Calculated properties

## β-gallium(III) oxide, substitutional nitrogen impurity at the oxygen site adjacent to an interstitial hydrogen atom, at the O site with 3 Ga neighbors (average distance 1.91 Å), spin moment 1 μB in the +3 charge state and 0 μB in the +2 charge state, with the +2 charge state in a metastable structure
r2SCAN results
remark: the pair isn't bound at some charges; the host also self-traps holes; from an extrapolated curve; such barriers missed their lab check, and real ones can be far lower
classical hole capture barrier at charge +2 from the configuration coordinate diagram: 0.08 eV
Marcus barrier for hole capture in charge state +2: 0.06 eV

## adsorbate-free rutile-type GeO2(110), ordered monolayer of the amine C4H11N (R-NH2 → RNH2*, R = butyl)
r2SCAN+rVV10 on rev-vdW-DF2 geometries results
remark: not checked against measurements; sensitive to the slab's thickness; a small difference, which magnifies errors; at one density or more, not every molecule is bonded to the surface
reaction energy per additional molecule as coverage goes from 3.74 to 4.20 nm⁻² (negative if favourable): -0.3 eV

## zinc(II) oxide, substitutional aluminum impurity at the zinc site adjacent to the zinc vacancy, charge -1, C1 symmetry, local vibrational mode: the 4th highest of 7 found about its light atoms, mostly of atoms other than the defect's Al
r2SCAN results
remark: the defect has a further local mode, which wasn't calculated
proportion of the vibrational mode's kinetic energy carried by an O neighbour 1.80 Å away from the Al of the defect (greater share of 2 such neighbours): 0.34
kinetic energy distribution (KED) fraction for the more weakly contributing of 2 O atoms located 1.80 Å from the defect Al: 0.29
fractional contribution to the kinetic energy of the mode from one oxygen atom located 1.79 Å from the defect aluminum: 0.19
fractional contribution of the defect's aluminum atom to the kinetic energy of the mode: 0.07
fractional contribution to the kinetic energy of the mode from one oxygen atom located 1.73 Å from the defect aluminum: 0.06

## α-cristobalite SiO2(101) with 4.9 single silanols per nm², band of the Hf-N stretch of N bonded to two C and Hf (mixed with the rock of CH3 bonded to N; 2 modes per cell) at the reacting site after the step Hf-O-H* + Hf(NMe2)4 → Hf-O-Hf(NMe2)3* + HNMe2 (earlier: HfCl4 binds at O-H and loses Cl as HCl, then H2O replaces the grafted group's Cl with OH, releasing HCl (three times)), 1.6 nm² cell
r2SCAN+rVV10 results
remark: such values missed their lab check in r2SCAN+rVV10; the product may have lower forms
lowest harmonic normal-mode frequency within the band: 527 cm-1
ω_harm (highest mode of the band): 540 cm-1

## additional C atom in a-Ta2N, averaged over structural models, excluding tunneling
RPBE + harmonic transition-state theory on rescaled r2SCAN geometries and vibrations results
remark: not checked against measurements; a most stable site has a host atom moved to another place, and a lower one may have been missed; an unconverged hop may be higher; for H in metallic glasses such barriers are mostly above the measured ones; a learned potential made the glass; may be off by several orders of magnitude
log10 diffusivity (m²/s, 25 °C): -49.0
log10 diffusivity (m²/s, 100 °C): -40.5
log10 diffusivity (m²/s, 400 °C): -25.3

## •O=Hf2 center near the interface of a-HfO2 with single-layer WS2, 1.2 Å from interface 2 on the amorphous HfO2 side
TASK results
remark: one site in one model; one charge is only metastable; the defect moves or rebonds away from this site; the same calculation in HSE06 missed its lab check
Et − EV (+1/-1, ML WS2): -0.10 eV

## surface reaction Ru(chd)(CO)3* -> Ru(cyclo[CH2CHCHCHCHCH])(CO)3* + H* on the (10-15) surface of Ru precovered with 5.9 NH per nm², 1.69 nm² cell, chd: 1,3-cyclohexadiene
optB88-vdW//rev-vdW-DF2 results
remark: the same calculation in rev-vdW-DF2 missed its lab check on clean surfaces' barriers; the layer rearranges into a higher form than its reference, and a lower one may exist; the search may have missed a lower arrangement of the layer; DFT didn't follow the whole path
saddle-point energy with respect to the gaseous reactant: -1.38 eV

## cubic Y2O3 [Ia-3], Al on Y's site next to Zr on Y's site, charge 0, spin 1/2, on the Y site with 6 O at a mean 2.28 Å and the Y site with 6 O at a mean 2.28 Å, about C1 symmetry, nucleus: O with 1 Al at 1.83 Å and 3 Y at 2.40 to 2.46 Å, 2.42 Å from the atom with the most spin
HSE06 results
p contribution to the site's PAW-sphere spin magnetisation: 0.006 electrons

## rhombohedral LAO, substitutional hafnium impurity at the aluminum site adjacent to the oxygen vacancy, energetically preferred configuration in each charge state
DD-r2SCAN results
remark: rough, as the host's stress is far from linear; the supercell may bias an open shell's anisotropy; not checked against measurements
lowest principal value of the defect elastic dipole, q = -1, Fermi energy at the valence-band maximum (expansion positive): 15.2 eV
middle principal elastic dipole moment at charge -1, Fermi level at VBM (sign convention: positive expands the crystal): 17.6 eV
largest principal elastic dipole component, q = -1, Fermi level referenced to and set at the VBM (positive sign for lattice dilation): 20.6 eV

## a-Ga-Zn-O (cation ratio Ga:Zn = 1:5), O atom (bonded to 4 Zn; 3.19 Å from the defect) at an O vacancy holding one H (charge +1; as H on metal; the missing O was bonded to 4 Zn; nearest metals Zn at 1.6 Å, Zn at 2.0 Å, Zn at 2.1 Å, Zn at 2.9 Å and Zn at 3.5 Å)
r2SCAN results
remark: such values missed their lab check; a learned potential made the glass
nuclear quadrupole coupling constant C_Q of ¹⁷O: -1.81 MHz
EFG asymmetry parameter η: 0.68

## ordered Hf0.5Zr0.5O2 [Pc, No. 7], oxygen–zirconium divacancy, O position, neighbour shell 1 Hf + 2 Zr averaging 2.11 Å, spin moment 0 μB at q = 0, 1 μB at q = -1
HSE06 results
remark: one charge is never the lowest (negative U); the carrier changes its orbital on the way; the host also self-traps holes; from an extrapolated curve; such barriers missed their lab check, and real ones can be far lower
Marcus barrier for hole capture in charge state -1: 0.25 eV

## bixbyite indium(III) oxide [Ia-3, No. 206], substitutional nitrogen impurity at the oxygen site adjacent to a substitutional tin impurity at the indium site, energetically preferred configuration in each charge state
r2SCAN results
remark: the pair may not be bound; not checked against measurements
lowest principal value of the defect elastic dipole, q = +2, Fermi energy at the valence-band maximum (expansion positive): -4.3 eV
middle principal elastic dipole moment at charge +2, Fermi level at VBM (sign convention: positive expands the crystal): 2.1 eV
largest principal elastic dipole component, q = +2, Fermi level referenced to and set at the VBM (positive sign for lattice dilation): 8.6 eV

## a-In-Ga-O (cation ratio In:Ga = 3:1), O atom (bonded to 3 In at 2.06 to 2.11 Å), melt-quench model no. 6, without defects
r2SCAN with semicore states results
remark: such values missed their lab check; a learned potential made the glass
nuclear quadrupole coupling constant C_Q of ¹⁷O: 4.59 MHz

## hexagonal La2O3 [P-3m1], Al on La's site next to F on O's site, charge +1, on the O site with 6 La at 2.73 Å, atom: Al with 4 O at 1.80 to 1.81 Å, part of the defect
HSE06 ΔSCF on r2SCAN geometries results
remark: such values missed their lab check, which had only other elements
Al 2p BE shift referenced to the aluminum-on-lanthanum defect with charge 0: 0.09 eV

## pristine (0001) facet of α-phase Al2O3, surface O atom (bonded to 5 Al; 2.2 Å below the adsorbate-free surface's top heavy atom; one of 2 alike) beside the adsorbed product of the step SiH3* → SiH2* + H* (earlier: SiH3(NiPr2) dissociates at its bond to NiPr2), surface coverage 0.73 nm⁻²
r2SCAN+rVV10 results
remark: the product may have lower forms
length of the shortest oxygen–aluminum bond: 1.87 Å
O-Al bond length (max): 2.20 Å

## antipolar Pbca phase of HfO2 with Gd substituted on 12.5% of the cation sites and 3.12% of the O sites vacant for charge compensation, on a (001) polar-phase template at 0% epitaxial strain, in its own energetically favored orientation, one Hf28Gd4O62 quasirandom configuration
HSE06 on r2SCAN+rVV10 geometries results
remark: not checked against measurements
ΔE relative to the polar Pca2_1 film: -0.8 meV per formula unit

## interstitial Sb in amorphous AlN, q = +3, midgap Fermi level, mean over the most stable site in each supercell
HSE06 on r2SCAN geometries results
remark: not checked against measurements; a learned potential made the glass
formation energy with μ_Sb set to the energy of an isolated Sb atom: 1.61 eV

## a single Zn adatom at a B step (with a triangular microfacet) of Au(111)
transition-state theory on r2SCAN+rVV10 results
remark: this method missed its lab check on barriers
Γ_edge per path for hops along the step foot at 25 °C: 9.6e+09 s⁻¹
Γ_edge per path for hops along the step foot at 100 °C: 2.8e+10 s⁻¹
Γ_edge per path for hops along the step foot at 250 °C: 9.4e+10 s⁻¹

## nonpolar o-phase (Pbcn) HfO2 (011) film with 8 layers of metal ions and vacuum on both sides, 3 adsorbed H2O per face per 38 Å² surface unit cell, indices based on a 4.9 × 5.7 × 5.2 Å unit cell
one-shot HSE06 on r2SCAN+rVV10 orbitals and geometries results
remark: not checked against measurements; sensitive to the arrangement of H
ionization potential change ΔI compared with the bare slab (bulk valence band top to vacuum level, both faces averaged): -1.31 eV

## tetragonal P4mm PbTiO3(001) ferroelectric capacitor with Cu(001) electrodes under short-circuit boundary conditions, abrupt interfaces, fcc Cu strained to match a single-domain film of 16 cation planes, TiO2-terminated below and PbO-terminated above, Pup state formed spontaneously from P_down
r2SCAN+rVV10 results
remark: not checked against measurements
average out-of-plane polar off-centering of cations relative to anions in the bulk: 0.41 Å

## aluminum nitride, substitutional carbon impurity at the nitrogen site adjacent to an interstitial hydrogen atom, charge state +4, C1 symmetry
r2SCAN results
remark: the structure may be metastable in r2SCAN
H–C bond length at the defect: 1.077 Å
total magnetic moment (spin contribution): 0 μ_B

## N on O's site near the interface of SiO2 on Si(001), within a-SiO2, 1.3 Å beyond interface 2, first shell of 2 Si
HSE06 results
remark: one site in one model
M_tot (spin) for charge state 0: 1 μ_B
N–Si bond length, the shortest bond of the N atom, in charge state 0: 1.718 Å
partial charge of the nitrogen atom from intrinsic atomic orbitals, charge state 0: -0.80 e
largest Hirshfeld atomic magnetic moment, on N, in charge state 0: 0.71 μ_B

## sinoite (disilicon dinitride oxide), oxygen on the nitrogen site, total magnetization (μB): 0 for q = +1, 1 for q = 0
HSE06 + one-dimensional multiphonon theory results
remark: one charge is never the lowest (negative U); one vibration describes it poorly; from an extrapolated curve; other routes probably dominate; such values missed their lab check badly, and real capture can be far faster
σn(T = 300 K) for direct multiphonon capture of an electron at a defect of charge +1: 8.1e-18 cm²
σn(T = 150 K) for direct multiphonon capture of an electron at a defect of charge +1: 2.7e-20 cm²
σn(T = 450 K) for direct multiphonon capture of an electron at a defect of charge +1: 1.4e-16 cm²
electron trapping coefficient at 300 K via direct multiphonon emission, trap charge state +1 prior to capture: 1.4e-10 cm³/s
activation energy of the electron capture cross-section near 300 K, charge state +1: 0.20 eV

## gaseous Cu(CO)2, name: dicarbonylcopper
binary-encounter-Bethe (BEB) theory on G0W0 levels//ωB97X-D3(BJ) results
remark: not checked against measurements
maximum total electron ionization cross section σ_max: 10.1 Å²
incident electron energy at maximum ionization cross section: 96 eV

## zinc-blende GaAs [F-43m], Pd on Ga's site, net spin 2 μB at charge -1 and 1 μB at charge -2
HISS results
remark: the spin is unsure
generalized coordinate change ΔQ, charge states -1/-2: 2.91 amu^½ Å
largest atom displacement on changing charge state, -1/-2: 0.11 Å

## clean anatase-TiO2(101), reaction AlCl3 → AlCl2* + Cl* (dissociative adsorption), computational cell spanning 1.16 nm^2
r2SCAN+rVV10 results
remark: this method missed its lab check on barriers
E_act (adsorbed reactants → TS): 0.98 eV
saddle-point energy relative to the reactant asymptote: -1.76 eV
reverse barrier height: 0.90 eV

## reaction H2O* + O* → 2 OH* on Si-terminated Mo3Si(110) precovered with 11.8 O per nm², periodic surface cell of 1.35 square nanometres
RPBE//rev-vdW-DF2 results
remark: the surface itself rearranges; an adsorbed state may be short-lived; the layer has a lower arrangement that the search missed; the layer rearranges into a higher form than its reference, and a lower one may exist; a lower minimum lies just before the saddle; the top lies below the separated reactants or products
reaction barrier referenced to the separately adsorbed reactants: -0.07 eV

## polar orthorhombic (Pca21) Hf0.5Zr0.5O2 with Ti on 12.5% of the cation sites, (001) film at -2% biaxial strain, one quasi-random Hf14Zr14Ti4O64 cell, uniform polarization reversal with the polar and spacer layers swapping roles
r2SCAN results
remark: not checked against measurements
energy barrier to polarisation reversal, ΔEb: 67.4 meV per formula unit
ΔE(reversed − initial), same dopant site occupancy: 0.2 meV per formula unit
Ps along c (ΔP/2): 59.9 μC/cm²

## a-In-Ga-O (cation ratio In:Ga = 1:5), O atom (of a hydroxyl; neighbours Ga at 1.95 Å (which has 4 O), Ga at 2.24 Å (5 O), In at 2.24 Å (6 O); H at 0.995 Å; 0.99 Å from the defect) at interstitial H (charge +1; as a hydroxyl; nearest metals Ga at 2.4 Å, Ga at 2.5 Å, Ga at 2.6 Å, In at 2.8 Å and Ga at 2.8 Å)
HSE06 on r2SCAN geometries results
remark: such values missed their lab check; a learned potential made the glass
nuclear quadrupole coupling constant C_Q of ¹⁷O: -4.06 MHz
EFG asymmetry parameter η: 0.54

## CF2(ads) → CF(ads) + F(ads) on the Ir(100) surface
harmonic transition-state theory on rev-vdW-DF2 results
remark: this method missed its lab check on barriers
lg(k_fwd/s⁻¹) at 200 °C: 8.4
lg(k_fwd/s⁻¹) at 300 °C: 9.2
lg(k_fwd/s⁻¹) at 400 °C: 9.8
lg(k_rev/s⁻¹) at 300 °C, site-normalised, unit coverages: 3.1

## silicon-rich hydrogenated amorphous silicon nitride (SiN:H) with 13% H (modelled as Si52N56H16), one NH3 molecule, at one cell's bottleneck, centred 1.72 Å from the nearest atom of the undisturbed glass, closest contact N to Si 1.77 Å
r2SCAN+rVV10 results
remark: not checked against measurements; the glass is a bond-switching model; bonds of the glass change; for the intact gas, which may also react with the glass; the gas reacts beyond the saddle; a lower path may be missing
energy barrier for permeation from the gas phase to the highest saddle point on the most favourable path through the glass: 3.32 eV
activation energy for diffusion, from the most stable site to the top of the easiest path through the glass: 1.53 eV
ZPE correction to the permeation barrier: 0.18 eV

## rutile SnO2 [P42/mnm], Au on Sn's site, charge -1, spin 1, about D2h symmetry, nucleus: Sn with 6 O at 2.02 to 2.08 Å, 3.2 Å from the atom with the most spin, mean of 2 alike
DD-PBE0 on HSE06 geometries results
remark: the ground state is unsure
spin density integrated over the atom's Voronoi cell: 0.002 electrons